Simulation summary

DFT-r2SCAN predicts that rhombohedral Ca2Ni2Zn15 (R-3m) has a ρ × λ (worst axis) of 20.1 ×10⁻¹⁶ Ω m². DFT-r2SCAN gives monoclinic CaNi2Sn2 (C2/m) a ρ × λ (worst axis) of 17.1 ×10⁻¹⁶ Ω m². DFT-r2SCAN gives Nb2CoPd (P4/mmm) a ρ × λ (worst axis) of 11.8 ×10⁻¹⁶ Ω m². DFT-r2SCAN predicts that hexagonal Rh6Sn4B (P63/mmc) has a ρ × λ (worst axis) of 48.7 ×10⁻¹⁶ Ω m². DFT-r2SCAN predicts that SrAg4Zn2 (I4/mmm) has a ρ × λ (worst axis) of 15.0 ×10⁻¹⁶ Ω m². DFT-r2SCAN gives tetragonal Y2CoNi3Si4 (P-4m2) a ρ × λ (worst axis) of 26.1 ×10⁻¹⁶ Ω m². DFT-r2SCAN predicts that Zr3Co7Ni2 (R-3m) has a ρ × λ (worst axis) of 22.7 ×10⁻¹⁶ Ω m² and a transport spin polarization Pt of 33 %. DFT-r2SCAN predicts that tetragonal V2CoPd (P4/mmm) has a ρ × λ (worst axis) of 9.70 ×10⁻¹⁶ Ω m². DFT-r2SCAN predicts that YbPtIn4 (Cmcm) has a ρ × λ (worst axis) of 24.5 ×10⁻¹⁶ Ω m². r2SCAN+rVV10 predicts that Ba2RhP (Amm2) has a ρ × λ (worst axis) of 226 ×10⁻¹⁶ Ω m². DFT-r2SCAN predicts that tetragonal Sr5AuZn4 (P4/mmm) has a ρ × λ (worst axis) of 19.7 ×10⁻¹⁶ Ω m². DFT-r2SCAN predicts that VNi12In3 (P4/mmm) has a ρ × λ (worst axis) of 34.8 ×10⁻¹⁶ Ω m² and a transport spin polarization Pt of 16 %. DFT-r2SCAN predicts that hexagonal LaNiZn4 (P-6m2) has a ρ × λ (worst axis) of 13.5 ×10⁻¹⁶ Ω m². DFT-r2SCAN predicts that monoclinic HfCo3P2 (C2/m) has a ρ × λ (worst axis) of 69.8 ×10⁻¹⁶ Ω m² and a transport spin polarization Pt of -11 %. DFT-r2SCAN gives hexagonal Ca6RuGa2 (P-62m) a ρ × λ (worst axis) of 60.4 ×10⁻¹⁶ Ω m² and a transport spin polarization Pt of 0.0 %. DFT-r2SCAN predicts that tetragonal MgNi4As2 (P42/mnm) has a ρ × λ (worst axis) of 17.1 ×10⁻¹⁶ Ω m². DFT-r2SCAN predicts that SrCaPd2Ga2 (P-3m1) has a ρ × λ (worst axis) of 26.1 ×10⁻¹⁶ Ω m². DFT-r2SCAN gives orthorhombic Sc5Sn2Sb2 (Cmce) a ρ × λ (worst axis) of 82.2 ×10⁻¹⁶ Ω m² and a transport spin polarization Pt of 15 %. r2SCAN+rVV10 predicts that La3Bi2Se (P-3m1) has a ρ × λ (worst axis) of 55.4 ×10⁻¹⁶ Ω m². DFT-r2SCAN predicts that tetragonal YNi2P2 (P4/nmm) has a ρ × λ (worst axis) of 33.6 ×10⁻¹⁶ Ω m². DFT-r2SCAN predicts that monoclinic Y3Pd7P4 (C2/m) has a ρ × λ (worst axis) of 37.1 ×10⁻¹⁶ Ω m². DFT-r2SCAN predicts that Ca2MgZn6 (P-3m1) has a ρ × λ (worst axis) of 15.0 ×10⁻¹⁶ Ω m². DFT-r2SCAN predicts that tetragonal EuAg2Si2 (I4/mmm) has a ρ × λ (worst axis) of 20.4 ×10⁻¹⁶ Ω m². DFT-r2SCAN gives tetragonal LaYPd5Ga2 (P4/mmm) a ρ × λ (worst axis) of 19.6 ×10⁻¹⁶ Ω m².